- bare rutile TiO2(110), ordered monolayer of the phosphonic acid C11H23O3P (R-PO(OH)2 → RPO3H* + H*, R = undec-10-enyl, H* on a surface anion): BEEF-vdW on rev-vdW-DF2 geometries (remark: this kind of calculation missed its lab check; sensitive to the slab's thickness; at one density or more, not every molecule is bonded to the surface; at one density or more, protons moved, so the layer isn't quite the equation's product) most favourable monolayer density in terms of energy per molecule (of 2.61, 3.49 and 5.23) 2.61 molecules/nm²
- bare GaN(10-10), ordered monolayer of the sulfonic acid C12H26O3S (R-SO3H → RSO3* + H*, R = dodecyl, H* on a surface anion): BEEF-vdW on rev-vdW-DF2 geometries (remark: this kind of calculation missed its lab check) most favourable monolayer density in terms of energy per molecule (of 2.43, 3.04 and 4.06) 3.04 molecules/nm²
- clean RuAl(110), ordered monolayer of the alkyne C12H5F17 (R-C≡CH → RCC* + ½ H2, R = 1H,1H,2H,2H-perfluorodecyl): rev-vdW-DF2 (remark: this kind of calculation missed its lab check; r2SCAN+rVV10's magnetism here may be an artefact) most favourable monolayer density in terms of energy per molecule (of 2.28, 2.66 and 3.19) 2.66 molecules/nm²
- (110) face of bare niobium, ordered monolayer of the carboxylic acid C7H6O2 (R-COOH → RCOO* + ½ H2, R = phenyl): rev-vdW-DF2 (remark: this kind of calculation missed its lab check; at one density or more, a carboxylate has bent over, and binds through its carbon too) most favourable monolayer density in terms of energy per molecule (of 3.72, 4.34 and 5.21) 3.72 molecules/nm²
- clean AlN(10-10), ordered monolayer of the thiol C6H5F9S (R-SH → RS* + H*, R = 1H,1H,2H,2H-perfluorohexyl, H* on a surface anion): BEEF-vdW on rev-vdW-DF2 geometries (remark: this kind of calculation missed its lab check) most favourable monolayer density in terms of energy per molecule (of 2.16, 2.59 and 3.24) 3.24 molecules/nm²
- (110) face of bare copper, ordered monolayer of the thiol C6H6S (R-SH → RS* + ½ H2, R = phenyl): r2SCAN+rVV10 on rev-vdW-DF2 geometries (remark: this kind of calculation missed its lab check; without the metal adatoms that real thiolates bind; at one density or more, a ring has leant over, and binds through its carbons) most favourable monolayer density in terms of energy per molecule (of 3.19, 3.72 and 4.46) 3.19 molecules/nm²
- adsorbate-free wurtzite-structure ZnO(10-10), ordered monolayer of C6H6O (R-OH → RO* + H*, R = phenyl, H* on a surface anion): rev-vdW-DF2 (remark: this kind of calculation missed its lab check) most favourable monolayer density in terms of energy per molecule (of 2.39, 2.98 and 3.98) 2.98 molecules/nm²
- (110) face of bare tungsten, ordered monolayer of the amine C6H7N (R-NH2 → RNH2*, R = phenyl): rev-vdW-DF2 (remark: this kind of calculation missed its lab check; at one density or more, a ring has leant over, and binds through its carbons) most favourable monolayer density in terms of energy per molecule (of 3.54, 4.04 and 4.72) 3.54 molecules/nm²
- OH-saturated 4H-SiC(0001), each outermost Si carrying one OH, ordered monolayer of the silanetriol C7H10O3Si (O-H* + R-Si(OH)3 → O-Si(OH)2R* + H2O, R = benzyl): optB88-vdW on rev-vdW-DF2 geometries (remark: this kind of calculation missed its lab check; on the hexagonally stacked one of this polytype's two terraces; the silanes aren't cross-linked) most favourable monolayer density in terms of energy per molecule (of 3.49, 4.07 and 4.88) 3.49 molecules/nm²
- (111) face of bare nickel, ordered monolayer of the thiol C11H22S (R-SH → RS* + ½ H2, R = undec-10-enyl): rev-vdW-DF2 (remark: this kind of calculation missed its lab check) most favourable monolayer density in terms of energy per molecule (of 3.85, 4.81 and 5.5) 5.50 molecules/nm²
- (0001) face of bare titanium, ordered monolayer of the amine C10H6F17N (R-NH2 → RNH2*, R = 1H,1H,2H,2H-perfluorodecyl): rev-vdW-DF2 (remark: this kind of calculation missed its lab check; r2SCAN+rVV10's magnetism here may be an artefact; at one density or more, without spin, though the layer may be magnetic) most favourable monolayer density in terms of energy per molecule (of 2.25, 2.69 and 3.37) 2.69 molecules/nm²
- clean ZrN(100), ordered monolayer of the phosphonic acid C4H11O3P (R-PO(OH)2 → RPO3H* + ½ H2, R = butyl): rev-vdW-DF2 (remark: this kind of calculation missed its lab check) most favourable monolayer density in terms of energy per molecule (of 3.18, 3.82 and 4.77) 3.18 molecules/nm²